Simulation summary

- RaSr3S4 (Cmmm), Na_Sr defect (site 1 of 2), 1 in every 12 substituted: DFT-r2SCAN total magnetic moment per cell 0.914 μ_B, largest local spin magnetic moment μ_spin 0.140 μ_B
- LaYO2Te (I4mm): DFT-r2SCAN cell parameter a 4.024 Å, unit cell dimension c 12.85 Å
- Fe2AlB2(101) surface (P4/mbm), 8.8 Å thick layer: DFT-PBEsol E_surf 2.8 J m⁻²
- Ag4Hg2SiGeS2Te6 (Cm): mBEEF (remark: doubtful: it includes the strain energy of another functional's geometry) formation energy per atom -0.2 eV per atom
- L12 ZrPt3 (Pm-3m), (111) surface, 6.9 Å film: r²SCAN+D3(BJ) calculated energy band gap 0.0 eV
- TaCuGa2 (P4/mmm), Ge_Ga defect, 1 in every 16 substituted: optPBE-vdW near-Fermi-level density of states (DOS, window half-width ≈ 0.4 eV) 0.271 states/eV per atom
- TiAl8 (I4/mmm): PBEsol+DMFT largest paramagnetic-state d-shell local moment at long times 0.255 μ_B, largest instantaneous d-electron local moment 1.693 μ_B, QP mass enhancement 1.094
- CoPdNi (C2/m): EAM (force field) cell volume per atom 13 Å³ per atom
- Ti2InN (P63/mmc), (11-20) surface, 7.6 Å film: DFT-HSE06 calculated energy band gap 0.0 eV [measured: bulk Ti2InN (Cr2AlC type, P63/mmc): band gap = 0 eV (a metal, no gap)]
- SrLa2(10-10) surface (P-3m1), 9.8 Å thick layer: SevenNet-0 (machine-learned potential) E_surf 0.2 J m⁻²
- Li10CuAgO8 (C2/m): WC CBM effective mass 1.16 m_0
- Sc5Ir4In(110) surface (P4/mmm), 8.8 Å thick layer: vdW-DF2 (remark: doubtful: it includes the strain energy of another functional's geometry) E_surf 1.3 J m⁻²
- Sc2Pt4AlGe (Amm2), neutral Pt vacancy (next to 1 Al, 2 Ge, 4 Pt and 4 Sc), 24-atom cell: DFT-r2SCAN average outward breathing displacement of the defect's nearest neighbours -0.037 Å, maximum host-atom displacement 0.214 Å
- Sc4S (R-3m): r²SCAN-L near-Fermi-level density of states (DOS, window half-width ≈ 0.2 eV) 1.331 states/eV per atom
- Sr2RhGa (R3m): DFT-r2SCAN (remark: doubtful) avg. Fermi velocity vF 4.161 10⁵ m/s
- YAlO3 (Pnma), Pb_Y defect, 1 in every 8 substituted: DFT-r2SCAN cell parameter a 5.329 Å, unit-cell edge length b 7.407 Å, unit cell dimension c 5.199 Å, mean dopant-site bond length (CN = 8) 2.484 Å, volumetric strain based on volume per atom 0.818 %
- TiTaWAl, (110) thin film, approximately 12 Å thick, with Ag on the outermost Al sites: DFT-PBEsol near-Fermi-level density of states (DOS, window half-width ≈ 0.2 eV) 0.727 states/eV per atom
- CdSiN2(010) surface (Pna21), 6.7 Å thick layer: DFT-HSE06 electron affinity 3.6 eV
- GaAl5P3Sb3 (Pm): DFT (LDA) calculated largest Eg near the Fermi energy 0.425 eV, calculated ε(lowest unoccupied) − ε(highest occupied) 0.425 eV
- SrBi2O4 (C2/m), Zr_Bi defect (site 2 of 2), 1 in every 8 substituted: vdW-DF-cx (remark: doubtful: differences from other cells or methods may come from unequal k-meshes, smearings or other settings) largest local spin magnetic moment μ_spin 0.310 μ_B
- Mg23ScB8N24 (I4/mmm): DFT-r2SCAN calculated largest Eg near the Fermi energy 0.747 eV, calculated ε(lowest unoccupied) − ε(highest occupied) 0.000 eV
- rock-salt CaO (Fm-3m), Te substituting for Ca, 1 in 16: DFT-HSE06 (remark: doubtful: the run may have ended in a false, metastable or unconverged electronic or spin state) mean dopant-site bond length (CN = 6) 2.544 Å, volumetric strain based on volume per atom 2.512 %
- Be2HgZn3S6 (C2): MS1 (remark: doubtful: it includes the strain energy of another functional's geometry) formation energy per atom -0.8 eV per atom
- MoRh4 (I4/m), (110) surface, 4.3 Å film: SevenNet-l3i5 (machine-learned potential) E_surf 2.2 J m⁻²
- Cu3AsSe4 (I-42m), Li_Cu defect (site 2 of 2), 1 in every 12 substituted: DFT-HSE06 energy of substitution -1.5 eV
- MnP-type ZrTe (Pnma): DFT-PBEsol Debye temperature from elastic wave velocities 295.2 K
- Y2Co2Zn(100) surface (Immm), 6.1 Å thick layer: DFT-HSE06 calculated energy band gap 0.0 eV
- SrCo2GeP (I4mm): DFT-r2SCAN cell parameter a 3.772 Å, unit cell dimension c 12.04 Å
- Sn4Ge11Si (P3m1): DFT-r2SCAN near-Fermi-level density of states (DOS, window half-width ≈ 0.4 eV) 0.128 states/eV per atom
- Lu5Ir2(001) surface (C2/c), 10.4 Å thick layer: vdW-DF2 (remark: doubtful: it includes the strain energy of another functional's geometry) E_surf 1.1 J m⁻²
- rock-salt PuP, S_P defect, 1 in every 16 substituted: DFT (LDA) near-Fermi-level density of states (DOS, window half-width ≈ 0.4 eV) 2.923 states/eV per atom, DOS spin polarization near EF 91.67 %, total magnetic moment per cell 77.98 μ_B, largest local spin magnetic moment μ_spin 4.468 μ_B
- Co2Pt2Ni3 (I4/mmm): PET-OMat-S (machine-learned potential) cell volume per atom 12 Å³ per atom